When a (011)-oriented surface of barium aluminum silicide Ba3Al2Si2 in Immm (top layer a half layer of Ba, then Ba and Si) is calculated with DFT (r2SCAN), the outer atoms move out from slab middle (Ba) is -0.19 Å.
We ran r2SCAN+rVV10 on a (001)-oriented O21 S6 Sb2 surface in P-1 (top layer O, then O and S, from the bulk band edges) and found that its electron affinity is 4.16 eV.
When a (0001)-oriented surface of strontium copper arsenide SrCuAs in P6_3/mmc (top layer a half layer of Sr, then CuAs, from the bulk band edges) is calculated with DFT (r2SCAN) (remark: The ionisation energy lies outside the usual range, so it may be wrong), the electron affinity is 1.60 eV.
We ran r2SCAN+rVV10 on the Ge–Sn antisite pair in Ge1 Sn3 Te4 in R3m (charge: 0) and found that its energy to exchange two nearby atoms is -0.04 eV.
We ran r2SCAN with HSE06 band edges on Si on Ga's site in GaAl3N4 in Pmn21 (in the growth that favours it most) and found that its formation energy with Fermi level in mid gap is -0.11 eV.
We ran r2SCAN+rVV10 with HSE06 band edges on Sb substituting for Se (SbSe) in As1 Se2 in C2 (4c site at fractional coordinates (0.03, 0.28, 0.93), growth optimized for forming this defect) and found that its formation energy with Fermi level at valence band top (charge +1) is 0.91 eV, its formation energy with Fermi level at valence band top (charge 0) is 1.36 eV and its formation energy with Fermi level at valence band top (charge -1) is 2.04 eV.
When As1 Ge1 Se1 in Pnna is calculated with r2SCAN+rVV10, the formation energy is -0.20 eV/atom.
We ran hybrid DFT (HSE06) on a C–Na defect pair (C_O–Na_i) in α-quartz SiO2 (remark: the host may rearrange around Na_i(-1)) and found that its binding energy (positive if they attract) (Fermi level at the conduction band's bottom) is 0.87 eV.